Simulation summary

Mg2Ga2Te2S3 in P-3m1, trigonal by HISS -> calculated electronic band gap at the HISS level 2.29 eV, calculated E_g^dir − E_g (HISS) 0.93 eV
SrGe2O3 in Cmcm, orthorhombic by HISS -> calculated electronic band gap at the HISS level 3.43 eV, calculated E_g^dir − E_g (HISS) 0.29 eV
CuCd2GaTe4 in I-4, tetragonal by HISS -> calculated electronic band gap at the HISS level 1.66 eV, calculated E_g^dir − E_g (HISS) 0.00 eV
ZnTe in F-43m by HISS -> calculated electronic band gap at the HISS level 2.61 eV, calculated E_g^dir − E_g (HISS) 0.00 eV [experiment: band gap = 2.26 eV (bulk)]
MgGa2SiN4 in I-42m, tetragonal by HISS -> calculated electronic band gap at the HISS level 5.18 eV, calculated E_g^dir − E_g (HISS) 0.15 eV
Ga2SiTe in I-42d, tetragonal by HISS -> calculated electronic band gap at the HISS level 1.64 eV, calculated E_g^dir − E_g (HISS) 0.12 eV
As4S4 in C2/c, monoclinic by HISS -> calculated electronic band gap at the HISS level 2.67 eV, calculated E_g^dir − E_g (HISS) 0.18 eV [experiment: As4S4 (α-realgar, P21/c): band gap = 2.4 eV]
Cu2ZnSiS4 in Pmn2_1, orthorhombic by HISS -> calculated electronic band gap at the HISS level 3.24 eV, calculated E_g^dir − E_g (HISS) 0.00 eV [experiment: optical gap = 3.25 eV (orthorhombic wurtz-stannite, optical band edge)]